CaCuP (P6_3/mmc, #194) | r2SCAN meta-GGA (remark: doubtful: the average over energy may be far from the value at the Fermi level itself, and can even change the other way) | density of states within about 0.2 eV of the Fermi energy 0.047 states/eV per atom
B2 LiMg (Pm-3m) | PBE+D3(BJ) | elastic modulus C44 32.39 GPa | isotropic Poisson ratio (VRH) 0.229 | polycrystalline longitudinal sound velocity 6.349 km/s | polycrystalline transverse sound velocity 3.765 km/s | Debye temperature from elastic constants 467.5 K
Cr2F2GeO4 (Pnma, #62) | r2SCAN meta-GGA (remark: not the ground state) | conduction-band effective mass 1.43 m_0
kappa-aluminum oxide | r2SCAN meta-GGA | theoretical energy gap 5.99 eV [experiment: Al2O3 (phase not stated): band gap 9.2 eV]
ordered Ga0.2Al0.8Sb (I-4, #82) | PET-OMAD-S+D3(BJ) (machine-learned potential) | elastic modulus C44 38.49 GPa
LaO6Sc2Y (R32, #155), P = 8 GPa | GGA-PBE | lattice parameter a 5.664 Å | unit-cell parameter c 13.54 Å | crystallographic density Dx 5.481 g/cc | mean NN distance 2.104 Å
full-Heusler GeMnNi2, P = 2.5 GPa | DFT-LDA | magnetic moment per atom 0.91 μB per atom
AlLa2O6Ru (P4/mmm, #123), P = 6 GPa | GGA-PBEsol | density of states within about 0.2 eV of the Fermi energy 0.341 states/eV per atom